We ran DFT (r2SCAN) on La2Mo2Si2C (space group C2/m) and found that its avg. Bader vol. (La) is 21.5 Å^3, its avg. Bader vol. (Mo) is 17.9 Å^3, its avg. Bader vol. (Si) is 21.8 Å^3 and its avg. Bader vol. (C) is 14.3 Å^3.
We ran DFT (r2SCAN) on Hf2Rh2Au (space group P4/mbm) and found that its avg. Bader vol. (Hf) is 13.0 Å^3, its avg. Bader vol. (Rh) is 19.7 Å^3 and its avg. Bader vol. (Au) is 22.6 Å^3.
When TbAl (space group Pbcm) is calculated with DFT (r2SCAN), the avg. Bader vol. (Tb) is 20.4 Å^3 and the avg. Bader vol. (Al) is 26.5 Å^3.
We ran DFT (r2SCAN) on Hf3Ir2Zn (space group Cmmm) and found that its avg. Bader vol. (Hf) is 13.4 Å^3, its avg. Bader vol. (Ir) is 23.9 Å^3 and its avg. Bader vol. (Zn) is 16.8 Å^3.
We ran DFT (r2SCAN) on Ca10Al6Ge9 (space group R-3m) and found that its avg. Bader vol. (Ca) is 14.9 Å^3, its avg. Bader vol. (Al) is 13.2 Å^3 and its avg. Bader vol. (Ge) is 39.6 Å^3.
We ran DFT (r2SCAN) on Cs2CuCl2F4 (space group I4/mmm) and found that its avg. Bader vol. (Cs) is 33.0 Å^3, its avg. Bader vol. (Cu) is 9.6 Å^3, its avg. Bader vol. (Cl) is 24.9 Å^3 and its avg. Bader vol. (F) is 15.4 Å^3.
When C10H7O5W (space group P-1) is calculated with r²SCAN+rVV10, the avg. Bader vol. (W) is 14.0 Å^3, the avg. Bader vol. (H) is 6.1 Å^3, the avg. Bader vol. (C) is 9.2 Å^3 and the avg. Bader vol. (O) is 17.4 Å^3.
We ran r²SCAN+U on K6NpO6 (space group R-3) and found that its avg. Bader vol. (K) is 20.0 Å^3, its avg. Bader vol. (Np) is 14.4 Å^3 and its avg. Bader vol. (O) is 17.3 Å^3.
We ran DFT (r2SCAN) on SrCu2GaAl (space group P4/nmm) and found that its avg. Bader vol. (Sr) is 18.4 Å^3, its avg. Bader vol. (Cu) is 21.5 Å^3, its avg. Bader vol. (Ga) is 19.5 Å^3 and its avg. Bader vol. (Al) is 14.3 Å^3.
We ran r²SCAN+U on Rb2Co3AcF12 (space group R-3) and found that its avg. Bader vol. (Rb) is 27.1 Å^3, its avg. Bader vol. (Co) is 8.4 Å^3, its avg. Bader vol. (Ac) is 19.9 Å^3 and its avg. Bader vol. (F) is 14.8 Å^3.
We ran DFT (r2SCAN) on Y2NiZn16 (space group R3m) and found that its avg. Bader vol. (Y) is 16.3 Å^3, its avg. Bader vol. (Ni) is 14.6 Å^3 and its avg. Bader vol. (Zn) is 15.1 Å^3.
We ran r²SCAN+U on CsFePuCl6 (space group C2) and found that its avg. Bader vol. (Cs) is 39.7 Å^3, its avg. Bader vol. (Fe) is 11.2 Å^3, its avg. Bader vol. (Pu) is 20.7 Å^3 and its avg. Bader vol. (Cl) is 33.7 Å^3.
We ran DFT (r2SCAN) on cubic Nb3Sn and found that its avg. Bader vol. (Nb) is 17.4 Å^3 and its avg. Bader vol. (Sn) is 22.3 Å^3.
We ran r²SCAN+rVV10 on Fr2SeBr4Cl2 (space group I4/mmm) and found that its avg. Bader vol. (Fr) is 40.3 Å^3, its avg. Bader vol. (Se) is 15.0 Å^3, its avg. Bader vol. (Br) is 36.1 Å^3 and its avg. Bader vol. (Cl) is 31.6 Å^3.
We ran DFT (r2SCAN) on NaCa2Al2(PO4)2(OH)F4·2H2O (space group P21/m) and found that its avg. Bader vol. (F) is 13.4 Å^3.
We ran DFT (r2SCAN) on HfTiCoCu (space group F-43m) and found that its avg. Bader vol. (Hf) is 14.3 Å^3, its avg. Bader vol. (Ti) is 11.0 Å^3, its avg. Bader vol. (Co) is 18.4 Å^3 and its avg. Bader vol. (Cu) is 17.1 Å^3.
When C6H10Ba2O12S2 (space group P21/m) is calculated with r²SCAN+rVV10, the avg. Bader vol. (Ba) is 23.7 Å^3, the avg. Bader vol. (H) is 2.8 Å^3, the avg. Bader vol. (C) is 9.9 Å^3, the avg. Bader vol. (O) is 16.6 Å^3 and the avg. Bader vol. (S) is 5.2 Å^3.
When RaBiO(BO3) (space group Pnma) is calculated with DFT (r2SCAN), the avg. Bader vol. (Ra) is 27.4 Å^3, the avg. Bader vol. (Bi) is 22.5 Å^3, the avg. Bader vol. (B) is 1.6 Å^3 and the avg. Bader vol. (O) is 15.9 Å^3.
We ran r²SCAN+rVV10 on GaRhSe3 (space group P21/m) and found that its avg. Bader vol. (Ga) is 15.2 Å^3, its avg. Bader vol. (Rh) is 15.6 Å^3 and its avg. Bader vol. (Se) is 27.6 Å^3.
We ran DFT (r2SCAN) on La2Rh4AuAs3 (space group P-4m2) and found that its avg. Bader vol. (La) is 20.6 Å^3, its avg. Bader vol. (Rh) is 18.6 Å^3, its avg. Bader vol. (Au) is 19.9 Å^3 and its avg. Bader vol. (As) is 18.0 Å^3.
We ran DFT (r2SCAN) on Cu3In2GaSe6 (space group C2) and found that its avg. Bader vol. (Cu) is 15.5 Å^3, its avg. Bader vol. (In) is 21.0 Å^3, its avg. Bader vol. (Ga) is 15.2 Å^3 and its avg. Bader vol. (Se) is 30.0 Å^3.
When Er2Ru2O7 (space group Fd-3m) is calculated with DFT (r2SCAN), the avg. Bader vol. (Er) is 12.2 Å^3, the avg. Bader vol. (Ru) is 11.1 Å^3 and the avg. Bader vol. (O) is 11.6 Å^3.
When Sm2Co5B2 (space group Cmcm) is calculated with DFT (r2SCAN), the avg. Bader vol. (Sm) is 16.3 Å^3, the avg. Bader vol. (Co) is 12.8 Å^3 and the avg. Bader vol. (B) is 8.4 Å^3.
We ran DFT (r2SCAN) on Ni3Si (space group P63/mmc) and found that its avg. Bader vol. (Ni) is 10.3 Å^3 and its avg. Bader vol. (Si) is 10.7 Å^3.